Computed values

Task: estimate the LAK on r2SCAN geometries result for Zn2SnO4 (P4122) with 12.5% of the Sn sites occupied by Ce (1.5×10²¹ cm⁻³) (periodic array of neutral dopants, at the undoped r2SCAN lattice, no spin-orbit coupling) (remark: not checked against measurements; other states lie between the host-like edges).
Answer: calculated eigenvalue gap between occupied and empty bands of the doped system on the k-mesh used 2.251 eV

Task: estimate the TASK on r2SCAN geometries result for GaAs (F-43m) with F on 3.12% of the As sites (6.9×10²⁰ cm⁻³) (periodic array of neutral dopants, at the undoped r2SCAN lattice, site symmetry mm2, no spin-orbit coupling) (remark: not checked against measurements; other states lie between the host-like edges).
Answer: calculated eigenvalue gap between occupied and empty bands of the doped system on the k-mesh used 1.379 eV

Task: estimate the r²SCAN result for Hf-doped cubic SrTiO3 (Pm-3m) with 6.25% of the Ti sites substituted (1.0×10²¹ cm⁻³) (periodic array of neutral dopants, at the undoped r2SCAN lattice, no spin-orbit coupling) (remark: not checked against measurements; forms that distort the whole host were lower).
Answer: calculated eigenvalue gap between occupied and empty bands of the doped system on the k-mesh used 2.341 eV

Task: estimate the TASK on r2SCAN geometries result for S-substituted AlN (P63mc, N-site dopant fraction 2.78%, dopant concentration 1.3×10²¹ cm⁻³) (periodic array of neutral dopants, at the undoped r2SCAN lattice, site symmetry m, no spin-orbit coupling) (remark: not checked against measurements; other states lie between the host-like edges).
Answer: calculated eigenvalue gap between occupied and empty bands of the doped system on the k-mesh used 1.439 eV

Q: What does HSE06 on r2SCAN geometries give for α-Ga2O3:Nb (R-3c) with Nb_Ga on 3.12% of Ga sites, 1.3×10²¹ cm⁻³ (periodic array of neutral dopants, at the undoped r2SCAN lattice, no spin-orbit coupling) (remark: not checked against measurements; other states lie between the host-like edges)?
A: The calculated eigenvalue gap between occupied and empty bands of the doped system on the k-mesh used is 0.524 eV.

Task: estimate the TASK on r2SCAN geometries result for MgZnO2 (Pmc21) with W on 12.5% of the Mg sites (2.6×10²¹ cm⁻³) (ordered alloy, periodic array of neutral dopants, at the undoped r2SCAN lattice, no spin-orbit coupling) (remark: not checked against measurements; the host is distorted throughout the cell).
Answer: calculated eigenvalue gap between occupied and empty bands of the doped system on the k-mesh used 1.684 eV